First-principles data

Ba3Hf3O6(BO3)2 (P-62m, hexagonal) by r²SCAN → magnetic moment 0.0 μB/atom